First-principles data

Q: What does r²SCAN give for BaCd3S4 (space group P2/c)?
A: The compression modulus is 40 GPa.

Q: What does GGA-PBEsol give for MgIrCu (space group Imma)?
A: The atomic volume is 14.9 A^3/atom.

Task: estimate the r²SCAN result for Pb3Zr2TiO9 (space group P3m1).
Answer: ΔHf -2.65 eV atom⁻¹

Task: estimate the r²SCAN result for CsSrDySe3 (space group P21/c).
Answer: atomic volume 32.4 A^3/atom